| compound | system | theory | remark | result |
|---|---|---|---|---|
| MoCl₅ + SiH₃ → MoCl₄ + SiH₃Cl reaction with all species adsorbed on the Si-terminated (112) surface of the tetragonal phase of MoSi₂ | - | rev-vdW-DF2 | this method puts whole depositions too far uphill | reaction energy (each species adsorbed separately) 0.68 eV |
| dissociation of adsorbed SiCH₃ into adsorbed CH₃ and Si on C-precovered Mo(110) (12.5 C atoms per nm²) | slab area 1.12 × 10⁻¹⁴ cm² per cell | optB88-vdW//rev-vdW-DF2 | not checked against measurements; the surface itself rearranges; the layer rearranges into a lower form than its reference; an adsorbed state may be short-lived; the layer has a lower arrangement that the search missed; may include a further rebuilding of the surface | reaction energy (each species adsorbed separately) -0.57 eV |
| otherwise H-passivated Ge(110) surface | reaction SiH2(g) → SiH2* (addition to dangling bonds; the Si atom bridges the two sites) at two bonded surface atoms (bare Ge and bare Ge), slab model with a 1.36 nm² lateral cell | rev-vdW-DF2//r²SCAN+rVV10 | not checked against measurements; a structure isn't fully relaxed | reaction energy (from the separated reactants to the product) -2.28 eV |
| methylated a-SiO₂ representing SiOCH, with surface densities of 2.8 nm⁻² for Si-CH₃ and 1.4 nm⁻² for OH | reaction O-H* + SiH3Cl → O-SiH2Cl* + H2, 1.45 nm² of surface per supercell | rev-vdW-DF2//r²SCAN+rVV10 | not checked against measurements; one patch of a glass that a learned potential made; the slab may have a lower form | reaction energy (from the separated reactants to the adsorbed products) -1.23 eV; reaction energy (from the separated reactants to the separated products) -1.14 eV; desorption energy of the gaseous product 0.09 eV |